Simulation summary

At the HSE level, a (100) film of CsHSe (about 10 Å thick (on the ordered crystal's own axes), with Na for the outermost Cs) shows an electron affinity of 2.1 eV. At the r2SCAN+SOC level, the (110) surface of Ba3ZnN2O in P4/mmm, #123 (5.7 Å film) shows an electron affinity of 1.2 eV. At the r²SCAN level, the (10-10) surface of In3P2As in P63mc, #186 (3.6 Å film) shows an electron affinity of 3.4 eV. At the r²SCAN level, the (100) surface of Sr2TeH2 in I4/mmm, #139 (12.3 Å film) shows an electron affinity of 1.8 eV. According to HSE12, the (11-20) surface of KTe in P63/mmc (13.9 Å film) has an electron affinity of 2.7 eV. According to r²SCAN, a sheet of VCl3 in R-3, #148 (1 layer) has an electron affinity of 6.0 eV. At the GGA-PBEsol level, the (10-10) surface of AcOH in R-3m, #166 (3.6 Å film) shows an electron affinity of 2.0 eV. According to HSE06+D3(BJ), a sheet of GeC in P2/m, #10 (3 layers) has an electron affinity of 4.3 eV. At the r2SCAN+D3(BJ) level, a sheet of SbSeCl in P63mc (2 layers) (remark: doubtful) shows an electron affinity of 6.0 eV. According to PBEsol+SOC, the (001) surface of Cs2PuO2Cl4 in C2/m, #12 (5.9 Å film) has an electron affinity of 5.4 eV. According to DFT-LDA, a sheet of GeTe in P212121, #19 (2 layers) has an electron affinity of 4.3 eV. Measurements on GeTe (R3m) find an electron affinity of 4.2 eV (2e+20 carriers per cm³, from Al-Al2O3-GeTe junction, tunnelling). At the HSE level, the (100) surface of Zn3Se2Te in I-4m2, #119 (4.1 Å film) shows an electron affinity of 3.0 eV.